Calculated properties

Task: estimate the r²SCAN result for Sn substituting for As in Ba2ScAsO6 (space group Fm-3m) (1 in 4).
Answer: substitution energy E<sub>sub</sub> 0.41 eV

Task: estimate the HSEsol result for the tetragonal LaCuCoP<sub>2</sub>(100) surface (space group I-4m2) (film 5.9 angstroms in thickness) (remark: doubtful).
Answer: E<sub>vac</sub> − E<sub>F</sub> 3.90 eV

Q: What does r²SCAN+D3(BJ)-ATM give for the (010) surface of CuAl2Se3I (space group Cm) (3.9 Å film)?
A: The electron affinity χ is 3.55 eV.

Q: What does PBEsol give for lithium replacing cadmium in monoclinic Ra<sub>2</sub>CdBi<sub>2</sub> (space group C2/c) (substitution level 1/6)?
A: The substitution energy E<sub>sub</sub> is -0.29 eV.

Task: estimate the r²SCAN+rVV10+SOC result for the (010) surface of RbInP (space group C2/m) (10.4 Å film).
Answer: calculated lowest direct band-gap energy E<sub>dir</sub> 0.884 eV

Task: estimate the r²SCAN+D3(BJ) result for monoclinic Cs<sub>5</sub>H<sub>4</sub>Br (space group C2/m) (remark: doubtful).
Answer: reciprocal of the direction-averaged inverse hole effective mass 1.763 m_e

Q: What does r²SCAN give for the monoclinic Sr<sub>2</sub>Pt<sub>2</sub>Al<sub>3</sub>(100) surface (space group C2/m) (film 14.6 angstroms in thickness)?
A: The mean nearest-neighbour distance is 2.684 Å, the geometric slab thickness excluding atomic radii is 12.97 Å and the shortest interatomic distance is 2.478 Å.

Q: What does r²SCAN give for tetragonal Zr<sub>2</sub>Nb<sub>2</sub>Ta<sub>4</sub>SiGe<sub>3</sub> (space group I4mm)?
A: The crystallographic density D<sub>x</sub> is 10.42 g/cc, the mean nearest-neighbour distance is 2.717 Å, the cell length a is 5.370 Å, the unit-cell edge length c is 14.79 Å, the mean interatomic distance between germanium and its 9 nearest neighbouring atoms is 2.764 Å and the mean interatomic distance between silicon and its 9 nearest neighbouring atoms is 2.736 Å.

Q: What does HISS give for the monoclinic TlInF<sub>3</sub>(010) surface (space group C2/m) (film 4.4 angstroms in thickness)?
A: The calculated lowest direct band-gap energy E<sub>dir</sub> is 4.838 eV.

Task: estimate the SCAN+rVV10 result for Cu substituting for Mo in scheelite-type SrMoO4 (space group I41/a) (1 in 4).
Answer: total spin magnetic moment of the cell 5 Bohr magnetons and largest single-site spin moment (m<sub>max</sub>) 0.965 Bohr magnetons

Q: What does HSE06 give for the rhombohedral AuCu<sub>2</sub>Sn<sub>4</sub>(10-11) surface (space group R-3m) (film 11.2 angstroms in thickness)?
A: The N(E) within ~0.2 eV of E<sub>F</sub> is 0.343 states/eV per atom.

Task: estimate the HSE06 result for Ta substituting for W in WAs2 (space group C2/m) (16.7% Ta).
Answer: N(E) within ~0.4 eV of E<sub>F</sub> 0.330 states/eV per atom

Q: What does r²SCAN give for tetragonal Ag<sub>2</sub>ZnAsS<sub>4</sub> (space group I-4)?
A: The formation energy from the elements is -0.26 eV per atom.

Q: What does PBEsol give for the (101) surface of Ca3W2N6 (space group I4/mmm) (7.6 Å film)?
A: The calculated lowest direct band-gap energy E<sub>dir</sub> is 0.967 eV.

Task: estimate the PBEsol result for rhenium replacing manganese in cubic ScHfMn<sub>4</sub> (space group F-43m) (substitution level 1/16).
Answer: substitution energy E<sub>sub</sub> -0.20 eV

Task: estimate the r²SCAN result for Ga2Al3N5 (space group Imm2).
Answer: cell length a 3.128 Å, cell length b 15.64 Å and unit-cell edge length c 4.414 Å